Simulation summary

fluorosilicate glass (SiOF) with 7% F (modelled as Si36F8O68), one Ar atom, at one cell's bottleneck, in a ring of 8 Si and 8 O atoms, centred 1.76 Å from the nearest atom of the undisturbed glass, closest contact Ar to F 2.62 Å; transition-state theory on r²SCAN+rVV10 (remark: not checked against measurements; the glass is a bond-switching model; may hold only below about 10^5 Pa; uncertain by an order of magnitude or more; a real film may be far more permeable); log10 of that cell's dilute-gas permeability in mol/(m s Pa) at 25 °C -30.3
bridged organosilica glass (SiCOH) with 25% CH2 and 75% O bridges (simulated as Si32C16O48H32), one Ar atom, at the bottleneck window of one cell, a ring made up of 10 Si, 3 C and 7 O, centered 1.68 Å from the nearest atom of the guest-free glass, shortest contact r(Ar···H) = 2.31 Å; transition-state theory on r²SCAN+rVV10 (remark: not checked against measurements; the glass is a bond-switching model; may hold only below about 10^5 Pa; uncertain by an order of magnitude or more; a real film may be far more permeable); log10 of that cell's dilute-gas permeability in mol/(m s Pa) at 25 °C -32.8
SiO2 (amorphous, Si:OH = 6:1, model formula Si36O75H6), one CO2 molecule; transition-state theory on r²SCAN+rVV10 (remark: not checked against measurements; the glass is a bond-switching model; uncertain by an order of magnitude or more; a real film may be far more permeable; in some cells a lower path may be missing); log10 permeability in mol/(m s Pa) at 200 °C (dilute-gas limit, median of 5 cells) -20.9; log10 permeability in mol/(m s Pa) at 400 °C (dilute-gas limit, median of 5 cells) -19.2
amorphous SiO2, one Cl2 molecule, at one cell's bottleneck, in a ring of 9 Si and 9 O atoms, centred 2.13 Å from the nearest atom of the undisturbed glass, closest contact Cl to O 2.70 Å; transition-state theory on r²SCAN+rVV10 (remark: not checked against measurements; a learned potential made the glass; uncertain by an order of magnitude or more; a real film may be far more permeable); log10 of that cell's dilute-gas permeability in mol/(m s Pa) at 200 °C -31.5; log10 of that cell's dilute-gas permeability in mol/(m s Pa) at 400 °C -26.9; log10 of that cell's dilute-gas permeability in mol/(m s Pa) at 900 °C -22.1
amorphous SiBCN containing 8 atomic percent hydrogen (modeled as Si28B24N54C8H10), one CO2 molecule; transition-state theory on r²SCAN on r²SCAN+rVV10 geometries (remark: not checked against measurements; the glass is a bond-switching model; for the intact gas, which may also react with the glass; may be too low, as a cell with no path isn't counted; uncertain by an order of magnitude or more; a real film may be far more permeable; in some cells the gas reacts beyond the saddle); log10 permeability in mol/(m s Pa) at 200 °C (dilute-gas limit, median of 3 cells) -27.9; log10 permeability in mol/(m s Pa) at 400 °C (dilute-gas limit, median of 3 cells) -24.2
p-OSG (SiCOH) with 2 CH3 per 3 Si (cell composition Si27C18O45H54), one H2O molecule, one amorphous cell, at the diffusion path's bottleneck, nearest atom 2.9 Å from its center in the gas-free matrix, minimum penetrant–matrix distance H–O 2.08 Å; transition-state theory on r²SCAN+rVV10 (remark: this method missed its lab check on average over such films; the glass is a bond-switching model; a lower path may be missing; uncertain by an order of magnitude or more; a real film may be far more permeable); log10 of that cell's dilute-gas permeability in mol/(m s Pa) at 200 °C -11.6; log10 of that cell's dilute-gas permeability in mol/(m s Pa) at 400 °C -12.1
amorphous C96H54 (a-C:H, [H] = 36 at.%), one H2O molecule, migration bottleneck of one amorphous cell, 24 C in the ring, nearest atom of the unperturbed glass 1.65 Å from the centre, shortest contact H···C = 1.77 Å; transition-state theory on r²SCAN+rVV10 (remark: not checked against measurements; the glass is a bond-switching model; for the intact gas, which may also react with the glass; uncertain by an order of magnitude or more; a real film may be far more permeable); log10 of that cell's dilute-gas permeability in mol/(m s Pa) at 200 °C -22.4; log10 of that cell's dilute-gas permeability in mol/(m s Pa) at 400 °C -20.3
hydrogenated amorphous SiCN with 39 atomic percent hydrogen (simulated as Si36N22C28H54), one CO2 molecule; transition-state theory on r²SCAN on r²SCAN+rVV10 geometries (remark: not checked against measurements; the glass is a bond-switching model; for the intact gas, which may also react with the glass; uncertain by an order of magnitude or more; a real film may be far more permeable; in some cells the top is approximate, as no saddle converged); log10 permeability in mol/(m s Pa) at 200 °C (dilute-gas limit, median of 5 cells) -20.9; log10 permeability in mol/(m s Pa) at 400 °C (dilute-gas limit, median of 5 cells) -19.3
organosilicate glass (SiCOH) with one methyl group to each Si (modelled as Si22C22O33H66), one CO molecule; transition-state theory on rev-vdW-DF2 on r²SCAN+rVV10 geometries (remark: not checked against measurements; the glass is a bond-switching model; may be too low, as a cell with no path isn't counted; uncertain by an order of magnitude or more; a real film may be far more permeable; in some cells a lower path may be missing, or the top is approximate, as no saddle converged, or what the saddle joins is unconfirmed); log10 permeability in mol/(m s Pa) at 25 °C (dilute-gas limit, median of 4 cells) -19.5; log10 permeability in mol/(m s Pa) at 200 °C (dilute-gas limit, median of 4 cells) -17.8; log10 permeability in mol/(m s Pa) at 400 °C (dilute-gas limit, median of 4 cells) -16.8
phosphosilicate glass with one P to eight Si (modelled as Si32P4O74), one N2 molecule, at one cell's bottleneck, in a ring of 9 Si and 9 O atoms, centred 1.45 Å from the nearest atom of the undisturbed glass, closest contact N to O 2.60 Å; transition-state theory on r²SCAN+rVV10 (remark: not checked against measurements; the glass is a bond-switching model; uncertain by an order of magnitude or more; a real film may be far more permeable); log10 of that cell's dilute-gas permeability in mol/(m s Pa) at 25 °C -32.1; log10 of that cell's dilute-gas permeability in mol/(m s Pa) at 200 °C -25.8; log10 of that cell's dilute-gas permeability in mol/(m s Pa) at 400 °C -22.6; log10 of that cell's dilute-gas permeability in mol/(m s Pa) at 900 °C -19.2
a-Nb2O5, one Ne atom, one amorphous cell, at its Nb5O5 ring bottleneck, nearest atom 2.02 Å from the center in the gas-free matrix, minimum penetrant–matrix distance Ne–O 2.32 Å; transition-state theory on r²SCAN+rVV10 (remark: not checked against measurements; a learned potential made the glass; the top is approximate, as no saddle converged; uncertain by an order of magnitude or more; a real film may be far more permeable); log10 of that cell's dilute-gas permeability in mol/(m s Pa) at 25 °C -31.8; log10 of that cell's dilute-gas permeability in mol/(m s Pa) at 200 °C -25.3; log10 of that cell's dilute-gas permeability in mol/(m s Pa) at 400 °C -21.9
a-Ta2O5, one H2O molecule; transition-state theory on r²SCAN+rVV10 (remark: not checked against measurements; a learned potential made the glass; for the intact gas, which may also react with the glass; uncertain by an order of magnitude or more; a real film may be far more permeable; in some cells a lower path may be missing, or the top is approximate, as no saddle converged, or the gas reacts beyond the saddle, or one of the path's saddles is unconfirmed, so the barrier may be too low); log10 permeability in mol/(m s Pa) at 200 °C (dilute-gas limit, median of 5 cells) -26.4; log10 permeability in mol/(m s Pa) at 400 °C (dilute-gas limit, median of 5 cells) -23.1